When C-type Lu2O3 is calculated with PBE0, the heat of formation is -3.7 eV per atom. In the lab, it shows a formation enthalpy of -1878.2 kJ/mol (cubic, 298 K).

We ran OFR2 on bowieite (Rh2S3) and found that its heat of formation is -0.6 eV per atom. When Rh2S3 (Pbcn) is measured, the formation enthalpy is -243 kJ/mol, or -0.504 eV/atom (orthorhombic, 298 K).

When rhombohedral AlNdO3 is calculated with r2SCAN+D4, the heat of formation is -3.6 eV per atom. Experimentally, AlNdO3 (R-3c) has a formation enthalpy of -1794.1 kJ/mol, or -3.7189 eV/atom (perovskite, 298 K).

We ran r2SCAN0 on BaEu2ZnO5 (Pnma) and found that its heat of formation is -2.8 eV per atom.